Within r2SCAN+rVV10, NiS$_{2}$ [Fd$\bar{3}$m] is found to have an α$_{V}$/3 at 300 K (r2SCAN, full QHA) of 4.8 ppm/°C and a dispersion-corrected r²SCAN fraction of the positive part of CTE(300 K) compensated by modes with γ$_{i}$ < 0 of 1 %.